Crystal, Space group, System, Theory, Calculated electronic band gap [eV], experimental value
La1 O2 Sc1, "R-3m, No. 166", pressurized to 12 GPa, LDA, 0.0, -
Mg1 O6 S2, "R3, No. 146", -, SCAN+rVV10, 5.8, -
Ga2 S1 Se2, "Cm, No. 8", biaxially strained by -3% in the (100) plane, r2SCAN+D3(BJ)-ATM, 1.5, -
In1 Sn1 Ti6, "P-6m2, No. 187", constrained to the Ti6InGe lattice, r2SCAN, 0.0, -
Hg2 Pb1 S6 Sn3, "P-31m, No. 162", -, r2SCAN+rVV10, 0.0, -
La1 Li1 Se4 Sr2, "P2/m, No. 10", -, HSE06, 2.2, -
Ge1 Si1 Ta1, "C2/c, No. 15", -, HSE06, 0.0, "Ge1 Si1 Ta1 (phase not stated): band gap = 0 eV (metallic, no gap)"
MgBeGe2As4, I-4, on the lattice of MgBeGe2P4, SCAN0, 2.3, -
Br3 Si1, "R-3, No. 148", pressurized to 3 GPa, HSE06+D3, 5.1, -
chalcopyrite BeSiN2, -, biaxially strained by +0.75% in the (100) plane, TPSS, 3.6, -
γ′-GaSe, R-3m, at 1 GPa, r2SCAN0, 2.6, GaSe (phase not stated) at ambient pressure: band gap = 2.02 eV (298 K)
Se2 V1, "R-3m, No. 166", constrained to the TaSe2 lattice, rVV10, 0.0, -
Al3 As4 In3 P2, "P3m1, No. 156", -, B1WC, 1.5, -
Mo2 V1, "P-3m1, No. 164", -, PBEsol, 0.0, -
CaCuGaAl2, I4mm, -, HSE06, 0.0, -
Mo1 Se3 Te1 Zr1, "P3m1, No. 156", biaxially strained by -0.5% in the (0001) plane, HSE03, 0.0, -